First-principles data

PbSbO2At (Cmcm) by DFT (r2SCAN) -> c-axis hole mass mh,c 0.36 m0, a-axis hole effective mass 0.47 m0
Cs4PdP2S8 (P-1) by r2SCAN+rVV10 -> mh* (25° from b) 3.4 m0, hole eff. mass (19° from c) 6.0 m0, hole effective mass mh* at 19° from the (100) normal 12 m0
Rb3Tl2Br9 (P-3m1) by r2SCAN+rVV10 -> m* of holes parallel to the (001) plane 1.8 m0, c-axis hole mass mh,c 2.0 m0
KPH2Cl8 (P-1, triclinic) by r2SCAN+rVV10 -> mh* (5° from a) 2.5 m0, hole effective mass mh* at 20° from the (001) normal 7.1 m0, effective hole mass 17° away from the [011] direction 29 m0
T′-La4Ni3O8 by r2SCAN+U -> m* of holes parallel to the (001) plane 5.9 m0
CaLaAuTe3 (P21/m) by r2SCAN+rVV10 -> hole effective mass along the b axis 0.19 m0, mh* (5° from a) 1.6 m0, hole effective mass mh* at 5° from the (001) normal 12 m0
Mg2GeS4 (Pnma, orthorhombic) by DFT (r2SCAN) -> hole effective mass along the b axis 1.0 m0, a-axis hole effective mass 1.4 m0, c-axis hole mass mh,c 2.4 m0
ordered Hf0.5Ti0.5PdSn (Pm, monoclinic) by DFT (r2SCAN) -> mh* (15° from a) 0.93 m0, hole effective mass along the b axis 0.96 m0, hole effective mass mh* at 15° from the (001) normal 0.97 m0
C12H12N4O8P2Zn2 (P21/c) by r2SCAN+rVV10 -> hole eff. mass (16° from c) 6.4 m0, hole effective mass mh* at 16° from the (100) normal 23 m0
TeSO5 (P-1) by r2SCAN+rVV10 -> effective hole mass 18° away from the [1−1−1] direction 5.4 m0, effective hole mass 8° away from the [110] direction 11 m0, effective hole mass 13° away from the [01−1] direction 14 m0
FeTeS (Pmn2_1, orthorhombic) by DFT (r2SCAN) -> c-axis hole mass mh,c 0.62 m0, a-axis hole effective mass 0.73 m0, hole effective mass along the b axis 1.4 m0
ZnV3O(PO4)3 (P21) by r2SCAN+U -> hole effective mass along the b axis 5.0 m0
C13H12N4O (P-1, triclinic) by r2SCAN+rVV10 -> mh* (4° from a) 5.6 m0, mh* (14° from b) 24 m0, hole effective mass mh* at 12° from the (001) normal 33 m0
Mg8Mn3O11 (R-3m) by r2SCAN+U -> m* of holes parallel to the (001) plane 6.0 m0
Ho(SO4)(OH) (P2_1/c, monoclinic) by DFT (r2SCAN) -> mh* (10° from a) 6.0 m0, hole effective mass along the b axis 7.0 m0, hole effective mass mh* at 10° from the (001) normal 13 m0
SeOF (P1) by r2SCAN+rVV10 -> hole effective mass along the b axis 0.93 m0, hole effective mass mh* at 6° from the (100) normal 2.1 m0, hole effective mass perpendicular to the ab plane 24 m0
Ba3W2O9 (R-3m, rhombohedral) by DFT (r2SCAN) -> m* of holes parallel to the (001) plane 4.0 m0, c-axis hole mass mh,c 4.8 m0
Li4RhGeO6 (C2, monoclinic) by DFT (r2SCAN) -> mh* (3° from a) 2.2 m0, hole effective mass along the b axis 4.9 m0, hole effective mass mh* at 3° from the (001) normal 5.8 m0
Li3AuS2 (Ibam, orthorhombic) by DFT (r2SCAN) -> c-axis hole mass mh,c 0.22 m0, hole effective mass along the b axis 1.3 m0, a-axis hole effective mass 1.3 m0
C4H13NO6P2Zn (P-1) by r2SCAN+rVV10 -> a-axis hole effective mass 1.7 m0
C5H10ClN3 (P21/c) by r2SCAN+rVV10 -> a-axis hole effective mass 1.5 m0, hole effective mass perpendicular to the ab plane 29 m0, hole effective mass along the b axis 37 m0
Ag2TiTe3 (C2/m) by r2SCAN+rVV10 -> hole eff. mass (6° from c) 0.17 m0, hole effective mass along the b axis 0.23 m0, hole effective mass mh* at 6° from the (100) normal 0.66 m0
Li2DySbS4 (P2/m) by DFT (r2SCAN) -> hole eff. mass (13° from c) 0.18 m0, hole effective mass mh* at 13° from the (100) normal 0.69 m0, hole effective mass along the b axis 1.0 m0
K2Se5 (C2/m, monoclinic) by r2SCAN+rVV10 -> hole effective mass along the b axis 0.26 m0, hole eff. mass (12° from c) 0.48 m0, hole effective mass mh* at 12° from the (100) normal 1.4 m0